## TiSiC2 in P3m1
MACE-MPA-0+D3(BJ) (machine-learned potential) results
elastic stiffness coefficient c44: 44.20 GPa